1. a-SiO2 with an OH site density of 4.1 sites/nm², reaction Mo(CO)6 → Mo(CO)5* + CO at a full inhibitor layer of HCOOH (bound by HCOOH + OH* → CHO2* + H2O; 4.1 per nm²), 1.45 nm² cell: ωB97M-V//r²SCAN+rVV10 (remark: not checked against measurements; one patch of a glass that a learned potential made; the separated products may be too high; the slab has a lower form) ΔE_rxn (separated reactants → separated products) 0.70 eV
2. pristine Mo(110), reaction Mo(CO)6 → Mo(CO)5* + CO* at a full inhibitor layer of butanoic acid (bound by nPrCOOH → C4H7O* + O* + ½ H2; 3.9 per nm²), less one molecule per cell,, 1.54 nm² cell: rev-vdW-DF2//r²SCAN+rVV10 (remark: not checked against measurements) final-state energy with products adsorbed, relative to reactants at infinite separation -1.02 eV
3. pristine Cu(111), reaction RuO4 → RuO3* + O* at a full inhibitor layer of butylphosphonic acid (bound by BuPO3H2 → PC4H10O3* + ½ H2; 5.4 per nm²), less one molecule per cell,, 1.48 nm² cell: optB88-vdW//r²SCAN+rVV10 (remark: not checked against measurements; the inhibitors move aside, over an unknown barrier; the reference layer relaxed to a lower form) final-state energy with products adsorbed, relative to reactants at infinite separation -0.68 eV
4. dimer-reconstructed Si(100)-(2×1) surface with each dimer atom capped by one H, etch step (*Si)2Si(OH)2 + OH(g) → (*Si)Si(OH)3 + *Si• (OH• breaking the Si-Si back bond; once the site has reacted with 1 H2O), 1.18 nm² cell: r²SCAN+rVV10 (remark: not checked against measurements) energy change from the separated reactants to the product -2.52 eV, energy change of reaction from isolated reactants to product, best site found -2.94 eV
5. bare Co(0001), reaction Ru(tmm)(CO)3 → Ru(tmm)(CO)2* + CO* (Ru(tmm)(CO)3 = tricarbonyl(trimethylenemethane)ruthenium), 0.84 nm² cell: r²SCAN+rVV10 (remark: not checked against measurements) final-state energy with products adsorbed, relative to reactants at infinite separation -3.20 eV
6. elementary step CH3CH(CH3)CH2CH(CH3)CH3* + * → CH3CH(CH3)CH2C(CH3)CH3* + H* on Ru(10-11): r²SCAN+rVV10//rev-vdW-DF2 (remark: not checked against measurements) ΔE_rxn (species adsorbed separately) -0.13 eV
7. decomposition of chemisorbed or physisorbed CH2NH2 to surface-bound CHNH2 and H on Al/Co-terminated CoAl(110): RPBE//rev-vdW-DF2 (remark: not checked against measurements) ΔE_rxn (species adsorbed separately) -0.26 eV
8. amorphous Ta2O5, reaction Ta-O + H2 → Ta-H + H-O of one molecule with one Ta-O bond, at one 1.95 Å bond picked as typical, with the attacked Ta bonded to 6 O, and the leaving O to 2 Ta at an angle of 145° to the bond: rev-vdW-DF2 on r²SCAN+rVV10 geometries (remark: the same calculation in r2SCAN+rVV10 missed its lab check on reaction energies; a learned potential made the glass; other bonds change too; the search is unsure in glasses with a metal; reducing the cations instead may be far more favourable; the attacked bond doesn't fully break) ΔE_rxn (vs. free molecule + empty glass, negative = favourable) 1.40 eV
9. the reaction CHC* → CH* + C* on Co/Si-terminated CoSi(100) precovered with 12.8 Si per nm², 1.17 nm² cell: RPBE//rev-vdW-DF2 (remark: not checked against measurements; the surface itself rearranges; the products may have a lower form, or attract) ΔE_rxn (species adsorbed separately) 0.32 eV
10. SiBr3CH3* → SiBr3* + CH3* on the Si-terminated C49-TiSi2(021) surface (a < c < b): r²SCAN+rVV10//rev-vdW-DF2 (remark: not checked against measurements) ΔE_rxn (species adsorbed separately) -0.91 eV
11. MoO(HCl)NCl2* dissociation to MoONCl2* + HCl* on β-Mo2N(001) (Mo/N termination): RPBE//rev-vdW-DF2 (remark: this method puts whole depositions too far uphill) ΔE_rxn (species adsorbed separately) -0.11 eV
12. amorphous Si3N4 with 4.3 NH2 and 4.3 NH per nm², reaction MoOF4 → MoOF3* + F* (opening one of the surface's Si-N bonds), 1.16 nm² cell: r²SCAN+rVV10 (remark: not checked against measurements; its edge-sharing tetrahedra may be unusually reactive; one patch of a glass that a learned potential made; the slab has a lower form) final-state energy with products adsorbed, relative to reactants at infinite separation -1.67 eV
13. dissociation of adsorbed SiH2 into SiH* and H* on Si-terminated t-MoSi2(112) (tetragonal): rev-vdW-DF2 (remark: not checked against measurements; the surface itself rearranges) ΔE_rxn (species adsorbed separately) -0.22 eV
14. otherwise clean Si(001)-2×1 with rebonded SB steps, reaction H* + H* → H2(g) (recombinative desorption) at the two atoms of the upper terrace's last dimer (Si-H and Ge-H), 4.73 nm² cell: RPBE//r²SCAN+rVV10 (remark: not checked against measurements; a structure isn't fully relaxed; its electronic state is in doubt; the steps were kept buckled, though a level form with spins is lower in some methods) reaction energy with products still adsorbed 1.37 eV
15. pristine W(110), reaction MoCp2H2 → MoH(C5H5)2* + H* (MoCp2H2 = bis(cyclopentadienyl)dihydridomolybdenum) at a full inhibitor layer of (dimethylamino)trimethylsilane (bound by SiMe3(NMe2) → SiC5H14N* + ½ H2; 2.0 per nm²), 1.48 nm² cell: r²SCAN+rVV10 (remark: not checked against measurements; the inhibitors move aside, over an unknown barrier) final-state energy with products adsorbed, relative to reactants at infinite separation -1.04 eV
16. reaction Al(CH3CH(CH2)CH3)(hfac)* → Al(CH3CH(CH2)CH3)* + hfac* on Al-terminated θ-CuAl2(001), hfac: hexafluoroacetylacetonate: r²SCAN+rVV10//rev-vdW-DF2 (remark: this method puts whole depositions too far uphill; the surface itself rearranges) ΔE_rxn (species adsorbed separately) 0.56 eV
17. reaction Ti(Cp)* → Ti* + (Cp)* on N/Ti-terminated TiN(100): optB88-vdW//rev-vdW-DF2 (remark: this method puts whole depositions too far uphill) ΔE_rxn (species adsorbed separately) 1.63 eV
18. the reaction AlHI2* → AlHI* + I* on Al/Ir-terminated IrAl(110): optB88-vdW//rev-vdW-DF2 (remark: this method puts whole depositions too far uphill; a bond is so stretched that an adsorbate may be little more than its pieces) ΔE_rxn (species adsorbed separately) -0.34 eV
19. the reaction Al(CH3CH(CH2)CH3)3* + ScCp2Cl* → Al(CH3CH(CH2)CH3)3Cl* + ScCp2* on Al/Sc-terminated Al3Sc(111): rev-vdW-DF2 (remark: this method puts whole depositions too far uphill) ΔE_rxn (species adsorbed separately) 0.41 eV
20. ligand dissociation Al(N(CH3)2)2Br(ad) → Al(N(CH3)2)Br(ad) + N(CH3)2(ad) on Al3Ti(110) (Al-terminated): optB88-vdW//rev-vdW-DF2 (remark: this method puts whole depositions too far uphill) ΔE_rxn (species adsorbed separately) 0.04 eV
21. a-SiC:H with 42 at.% H (modeled as Si40C44H60), reaction Si-C + H2 → Si-H + H-C of one molecule with one Si-C bond, lowest found in a search over such bonds: r²SCAN+rVV10 (remark: this method missed its lab check on reaction energies; the glass is a bond-switching model) ΔE_rxn (vs. free molecule + empty glass, negative = favourable) -0.84 eV
22. BPSG oxide with atomic ratios B/Si = 3/14 and P/Si = 2/14 (simulation cell Si28B6P4O75), reaction P=O + NH3 → P(NH2)-OH of one molecule with one P=O bond, at one 1.46 Å bond picked for a low product, with the attacked P bonded to 4 O, and the double bond's O to 1 P: r²SCAN on r²SCAN+rVV10 geometries (remark: the same calculation in r2SCAN+rVV10 missed its lab check on reaction energies; the glass is a bond-switching model; other bonds change too) ΔE_rxn (vs. free molecule + empty glass, negative = favourable) -0.02 eV
23. reaction Ti(CH3NCH2)* → Ti* + CH3NCH2* on Al-terminated γ-TiAl(110): RPBE//rev-vdW-DF2 (remark: this method puts whole depositions too far uphill) ΔE_rxn (species adsorbed separately) 1.29 eV
24. the reaction COH* → OH* + C* on Si-terminated CoSi2(111): r²SCAN+rVV10//rev-vdW-DF2 (remark: not checked against measurements; the surface itself rearranges) ΔE_rxn (species adsorbed separately) -0.15 eV
25. amorphous HfO2 with 6.7 OH per nm², reaction O-H* + Hf(MeCp)2Me(OMe) → O-Hf(MeCp)2(OMe)* + CH4 (Hf(MeCp)2Me(OMe) = methoxo(methyl)bis(methylcyclopentadienyl)hafnium) at a full inhibitor layer of butylphosphonic acid (bound by BuPO3H2 + OH* → PC4H10O3* + H2O; 3.3 per nm²), less one molecule per cell,, 1.19 nm² cell: ωB97M-V//r²SCAN+rVV10 (remark: not checked against measurements; a product has no bond to the surface, and might desorb; a surface atom is drawn up, over an unknown barrier; one patch of a glass that a learned potential made; the separated products may be too high) ΔE_rxn (separated reactants → separated products) -1.96 eV
26. splitting of SiCl2OH* into SiCl2* and OH* on the tetragonal WSi2(112) surface with silicon as the outermost layer: optB88-vdW//rev-vdW-DF2 (remark: not checked against measurements) ΔE_rxn (species adsorbed separately) -0.22 eV
27. elementary step IrHF5* + * → IrF5* + H* on Ir(111): optB88-vdW//rev-vdW-DF2 (remark: this method puts whole depositions too far uphill) ΔE_rxn (species adsorbed separately) -0.59 eV
28. amorphous Al2O3 with 7.2 OH per nm², reaction SiMe2(NMe2)2 → SiMe2(NMe2)* + NMe2* (SiMe2(NMe2)2 = bis(dimethylamino)dimethylsilane), 1.11 nm² cell: rev-vdW-DF2//r²SCAN+rVV10 (remark: not checked against measurements; a product has no bond to the surface, and might desorb; one patch of a glass that a learned potential made; other bonds change too; the slab has a lower form) adsorbed-product state energy with respect to the isolated reactants (with annealing of the surface) -1.28 eV
29. reaction Al(acac)(CH3)* → Al(CH3)* + acac* on Ni(111), acac: acetylacetonate: r²SCAN+rVV10//rev-vdW-DF2 (remark: this method puts whole depositions too far uphill) ΔE_rxn (species adsorbed separately) 0.82 eV
30. SiClF(ads) → SiF(ads) + Cl(ads) on NiSi(010) (Ni/Si termination, b < a < c): RPBE//rev-vdW-DF2 (remark: not checked against measurements) ΔE_rxn (species adsorbed separately) -0.35 eV
31. fluorinated bixbyite Y2O3(111), with 9.3 F per nm², etch step *YF3 + HCl(g) → *YF3-Cl + H (on 1 O) (HCl splitting its H-Cl bond), 1.94 nm² cell: HSE06-D3(BJ)//r²SCAN+rVV10 (remark: not checked against measurements; the surface has many forms, and lower ones may exist) energy change from the separated reactants to the product -1.61 eV
32. reaction HN(CH3)2* → N(CH3)2* + H* on Si-terminated ZrSi2(021) (axes c < a < b): RPBE//rev-vdW-DF2 (remark: not checked against measurements) ΔE_rxn (species adsorbed separately) -0.74 eV